Computed values

## vacancy on the Si site near the Al₂O₃-on-4H-SiC(0001) interface, Al₂O₃/4H-SiC(0001) (Si face) interface 1, site in the 4H-SiC 5.9 Å from the interface, 4 C neighbours
HSE06 results
remark: one site in one model; the defect moves or rebonds away from this site; this method missed its lab check; includes rebonding
vertical charge transition level (charge +1 to 0) above the valence-band maximum of 4H-SiC: 2.73 eV
structural relaxation energy after vertical charging, q = +1 to q = 0: 0.70 eV
vertical charge transition level (charge 0 to +1) above the valence-band maximum of 4H-SiC: 1.47 eV
structural relaxation energy after vertical charging, q = 0 to q = +1: 0.56 eV
ΔQ (+1/0): 10.7 amu^½ Å

## interstitial C near the interface of nitrided SiO2 on the polar faces of 4H-SiC, 0.4 Å into the 4H-SiC from interface 1, the Si face, (0001), of 4H-SiC against nitrided SiO2, bonded to 4 Si at charge +2, bonded to 4 Si at charge -2
HSE06 results
remark: one site in one model; the defect moves or rebonds away from this site; this method missed its lab check
vertical charge transition level (charge +1 to 0) above the valence-band maximum of 4H-SiC: 1.93 eV
structural relaxation energy after vertical charging, q = +1 to q = 0: 0.59 eV
vertical charge transition level (charge 0 to +1) above the valence-band maximum of 4H-SiC: 0.67 eV
structural relaxation energy after vertical charging, q = 0 to q = +1: 0.66 eV
ΔQ (+1/0): 1.8 amu^½ Å